DFT results

PBEsol predicts that Co1 Mn2 Ni1 in I4̄m2, #119 (remark: doubtful) has a DOS near E_F (about ±0.4 eV) of 1.061 states/eV per atom, a spin polarization near E_F of -14.31 % and a maximum spin magnetic moment on a single atom of 2.381 Bohr magnetons.

LDA gives the neutral tellurium self-interstitial (Teᵢ) in Pt1 Se2 Te2 Zr1 in P3̄m1, #164 (cell size N_atoms = 24) a DOS near E_F (about ±0.4 eV) of 0.417 states/eV per atom.

r2SCAN predicts that strontium-site sodium (Na(Sr)) in Hg3 Sr1 in P6₃/mmc, #194 (1 of 6 replaced) has a DOS near E_F (about ±0.4 eV) of 0.477 states/eV per atom.

LDA gives ordered Hf₀.₅Ti₀.₅Te₀.₇₅S₀.₇₅Se₀.₅ in P1, #1 a DOS near E_F (about ±0.4 eV) of 0.348 states/eV per atom.

BEEF-vdW predicts that arsenic-site selenium (Se(As)) (next to 3 Ga and 1 In) in ordered In₀.₅Ga₁.₅NAs in Pm, #6 (1 of 8 replaced) has a DOS near E_F (about ±0.4 eV) of 0.084 states/eV per atom.

PBEsol predicts that Hf4 Ir1 Mn3 in Pmmm, #47 has a DOS near E_F (about ±0.4 eV) of 0.959 states/eV per atom, a spin polarization near E_F of -34.35 %, a G_Hill of 77.74 GPa, an isotropic Young's modulus in the Voigt–Reuss–Hill (VRH) scheme of 204.8 GPa, a maximum spin magnetic moment on a single atom of 0.536 Bohr magnetons and a ν_H of 0.318.

PBEsol gives Ag substituting for Po in Hg2PoTe in P4/mmm (1 in 8) a DOS near E_F (about ±0.4 eV) of 0.499 states/eV per atom.

r2SCAN gives the neutral magnesium self-interstitial (Mgᵢ) in Ga1 In2 Mg5 in C2/m, #12 (cell size N_atoms = 32) a DOS near E_F (about ±0.4 eV) of 0.326 states/eV per atom.

r2SCAN gives scandium-site magnesium (Mg(Sc)) in Ni1 Sc1 Ti1 in P6̄2m, #189 (1 of 9 replaced) a DOS near E_F (about ±0.4 eV) of 0.788 states/eV per atom.

r2SCAN+rVV10 gives vanadium-site bismuth (Bi(V)) in Hf2 S10 Ti1 V2 in P3̄m1, #164 (1 of 6 replaced) (remark: doubtful: the cells may differ in a second way, such as a distortion that only some of them made, so their differences needn't come from the stated change) a DOS near E_F (about ±0.4 eV) of 0.265 states/eV per atom, a spin polarization near E_F of 74.21 % and a maximum spin magnetic moment on a single atom of 1.385 Bohr magnetons.

LDA gives platinum-site palladium (Pd(Pt)) (site 1 of 2) in Pt3 Rh1 in P4/mmm, #123 ((001)-oriented, in-plane biaxial strain of +2.4%, 1 of 24 sites doped) a DOS near E_F (about ±0.4 eV) of 1.604 states/eV per atom.

AM05 gives Ga12 Ti1 Y3 in P4/mmm, #123 a DOS near E_F (about ±0.4 eV) of 0.418 states/eV per atom.

r2SCAN predicts that Ge substituting for Al (next to 3 Mg and 6 Y) in MgYAl in P31m (1 in 9) has a DOS near E_F (about ±0.4 eV) of 0.389 states/eV per atom.

PBEsol gives the neutral gallium vacancy (V(Ga)) in Ga1 Ir2 Zn1 in Fm3̄m, #225 (cell size N_atoms = 32) (remark: doubtful) a DOS near E_F (about ±0.4 eV) of 0.483 states/eV per atom.

rev-vdW-DF2 predicts that nitrogen-site phosphorus (P(N)) (site 1 of 4) in C1 Hf1 N1 Nb1 in P4mm, #99 (P doping level: 25%) has a DOS near E_F (about ±0.4 eV) of 0.349 states/eV per atom.

vdW-DF3-opt2 gives palladium-site platinum (Pt(Pd)) in β-PdCu (1 of 16 replaced) a DOS near E_F (about ±0.4 eV) of 1.093 states/eV per atom.

PBEsol predicts that Al3 Hf1 Zr12 in P4/mmm, #123 has a DOS near E_F (about ±0.4 eV) of 1.053 states/eV per atom.

HSE06 predicts that silver-site cadmium (Cd(Ag)) in Ag1 Rh1 Te4 in P2/m, #10 (1 of 4 replaced) has a DOS near E_F (about ±0.4 eV) of 0.278 states/eV per atom.

PBEsol predicts that Al3 Cu1 Ti1 in Cm, #8 has a DOS near E_F (about ±0.4 eV) of 0.640 states/eV per atom.

LDA predicts that Ge1 I1 La1 in P3̄m1, #164 has a DOS near E_F (about ±0.4 eV) of 0.292 states/eV per atom.

r2SCAN+SOC gives B incorporated on the Cu sublattice in La2Cu2O5 in #55 (site fraction 1/8) a DOS near E_F (about ±0.4 eV) of 0.170 states/eV per atom.

HSE06 gives copper-site silver (Ag(Cu)) (site 2 of 4) in ζ-Cu₁₀Sn₃ in P6₃/m, #176 (1 of 20 replaced) a DOS near E_F (about ±0.4 eV) of 0.178 states/eV per atom.

MS-PBEl gives the neutral strontium self-interstitial (Srᵢ) in ordered Ba₀.₅Sr₀.₁₂₅Ca₀.₃₇₅ in P4/mmm, #123 (cell size N_atoms = 32) a DOS near E_F (about ±0.4 eV) of 1.479 states/eV per atom.

r2SCAN-L predicts that a neutral titanium-on-hafnium antisite defect (Ti(Hf)) in Hf1 Sn4 Ti6 in R3̄m, #166 (cell size N_atoms = 44) has a DOS near E_F (about ±0.4 eV) of 1.039 states/eV per atom.

BEEF-vdW predicts that a neutral hydrogen interstitial (Hᵢ) in Ag1 Sr4 in Pm3̄m, #221 (cell size N_atoms = 35) has a DOS near E_F (about ±0.4 eV) of 1.002 states/eV per atom.

LDA (VWN) gives tungsten-site niobium (Nb(W)) in C1 Hf1 W1 in P31m, #157 (Nb doping level: 16.7%) a DOS near E_F (about ±0.4 eV) of 0.528 states/eV per atom.

r2SCAN predicts that cobalt-site rhodium (Rh(Co)) in Co1 Hf3 in Cmcm, #63 (Rh doping level: 16.7%) has a DOS near E_F (about ±0.4 eV) of 1.105 states/eV per atom.

HSE12s predicts that titanium-site manganese (Mn(Ti)) (site 2 of 2) in Co2 Mo1 Si3 Ti3 in Amm2, #38 (1 of 12 replaced) (remark: doubtful: the cells may be in different spin or electronic states, so their differences needn't come from the stated change) has a DOS near E_F (about ±0.4 eV) of 0.298 states/eV per atom, a spin polarization near E_F of 14.49 % and a cell spin magnetic moment of 12.93 Bohr magnetons.

mBEEF predicts that B1 Mg2 Ni3 in R3̄m, #166 has a DOS near E_F (about ±0.4 eV) of 0.418 states/eV per atom.

r2SCAN predicts that lanthanum-site potassium (K(La)) (7-fold site) in La4 Ni3 Pb4 in R3, #146 (1 of 12 replaced) has a DOS near E_F (about ±0.4 eV) of 0.636 states/eV per atom.

r2SCAN+SOC gives Ta5W2VC8 in Cm a DOS near E_F (about ±0.4 eV) of 0.333 states/eV per atom.

r2SCAN gives the neutral germanium vacancy (V(Ge)) (site 3 of 3) in Ge3 Sc1 in Cmcm, #63 (cell size N_atoms = 32) a DOS near E_F (about ±0.4 eV) of 0.352 states/eV per atom.